Q: What does r2SCAN + harmonic transition-state theory give for a Ge dangling bond (backed by three Ge) near the interface of GeO2 on Ge(001) (0.9 Å into the Ge from interface 1, total charge 0, reaction: Ge-Cl + H2O → Ge-OH + HCl) (remark: one path at one site in one model; the products have a lower arrangement; only H's modes are counted, with one too many at the saddle; no tunnelling; not checked against measurements)?
A: The kinetic isotope effect on the reverse rate constant, k_H/k_D, at 125 °C is 1.4 and the kinetic isotope effect on the reverse rate constant, k_H/k_D, at 400 °C is 1.2.

Task: estimate the r2SCAN+rVV10 on rescaled r2SCAN geometries result for interstitial Cl in MoSi2 in I4/mmm (under 1 bar of Cl2, if no compound forms) (remark: not checked against measurements).
Answer: common logarithm of the equilibrium Cl-to-host atom ratio in solid solution at 100 °C -114.9, common logarithm of the equilibrium Cl-to-host atom ratio in solid solution at 400 °C -65.6 and common logarithm of the equilibrium Cl-to-host atom ratio in solid solution at 800 °C -42.6

Q: What does r2SCAN + Kubo-Greenwood on PBEsol geometries give for indium atoms randomly occupying iridium lattice sites in iridium in Fm-3m (concentration of 12.0 per 100 host sites, no thermal vibrations, isotropic average)?
A: The electrical resistivity in the T → 0 limit is 56.2 uOhm cm and the ratio of residual resistivity ρ_0 to defect content is 4.7 μΩ cm per % of sites.

Task: estimate the RPBE//r2SCAN+rVV10 result for the reaction ZnEt2 → ZnEt* + Et* (dissociative adsorption) on clean monoclinic ZrO2(-111) (calculated in a cell of 1.33 square nanometers) (remark: not checked against measurements).
Answer: adsorption energy prior to reaction (negative values indicate binding) 0.53 eV, reaction energy ΔE (separated reactants → product) 0.84 eV and ΔE_rxn relative to the separated reactants, best site found 0.66 eV

Q: What does DD-r2SCAN give for a vacancy of Al next to a vacancy of N in wurtzite AlN in P63mc (net spin 0 μB at charge +2 and 1 μB at charge +1) (remark: the spin is unsure; may be a broken-symmetry spin state; the carrier changes its orbital on the way; such barriers missed their lab check, and real ones can be far lower)?
A: The Marcus barrier for valence-band hole capture by the +1 charge state is 0.28 eV.

Task: estimate the PBEsol on HSE06 geometries result for the Hg(Si) defect in zinc blende SiGe (an ordered alloy, charge -1, spin 1/2, about Cs symmetry, nucleus: Ge with 3 Si at 2.37 to 2.38 Å and 1 Hg at 2.63 Å, with the most spin) (remark: sensitive to the k-mesh; the isotropic part lacks core polarization).
Answer: a_iso(⁷³Ge) -28.2 MHz and ⁷³Ge dipolar hyperfine constant T (A∥ = a_iso + 2T) -11.0 MHz

Task: estimate the LDA result for monoclinic (P21/c) Hf0.5Zr0.5O2 with Al on 6.25% of cation sites and H on 3.12% of anion sites (zero external stress, random alloy modelled by one Hf15Zr15Al2O62H2 SQS) (remark: not checked against measurements).
Answer: energy referenced to the polar Pca21 structure -36.6 meV per formula unit

Q: What does binary-encounter-Bethe (BEB) theory on G0W0 levels//ωB97X-D3(BJ) give for gaseous ReI2 (name: rhenium diiodide) (remark: not checked against measurements)?
A: The total electron-impact ionization cross section at the peak is 17.2 Å² and the E(σ_max) for electron-impact ionization is 54 eV.

Q: What does r²SCAN give for CaNiIn4 in Cmcm (remark: not checked against measurements)?
A: The open Fermi surface sheets as a percentage of total Fermi surface area is 89 % and the S_h,closed/S_FS (area ratio, closed hole pockets to total Fermi surface) is 9 %.

Task: estimate the r2SCAN+rVV10 result for initially bare C-type (bixbyite) Y2O3(111) after HBr adsorption to a surface coverage of 0.5 per square nanometer (simulation cell with a 1.94 nm² cross-section parallel to the surface).
Answer: Q_Bader (mean) of added H bound to 1 O 0.58 e and average H–O bond length of added H bonded to 1 O 0.962 Å

Task: estimate the r2SCAN+rVV10 result for the reaction O(surface) + 1/2 S2(g) → S(surface) + 1/2 O2(g) on initially clean amorphous Al2O3 with 2.7 O atoms per nm² replaced by S (simulation cell with a 1.11 nm² cross-section parallel to the surface) (remark: not checked against measurements; a rebuilt layer, which a real surface needn't reach; one patch of a glass that a learned potential made).
Answer: integral reaction energy at this coverage, averaged from zero coverage 1.99 eV

Q: What does HSE06 give for Ti on Hf's site next to interstitial O in HfO2 in Pca21 (charge -1, spin 1/2, about C1 symmetry, nucleus: O with 2 Hf at 2.02 to 2.10 Å and 1 Ti at 2.14 Å, 4.0 Å from the atom with the most spin) (remark: this charge is never the stable one; the electron may be partly the host's own)?
A: The principal component of A(¹⁷O) with the smallest absolute value is 0.02 MHz, the intermediate-magnitude principal value of the ¹⁷O hyperfine tensor is -0.12 MHz, the principal component of A(¹⁷O) with the largest absolute value is -17.8 MHz and the core spin-polarisation contribution to A_iso(¹⁷O) is 4.82 MHz.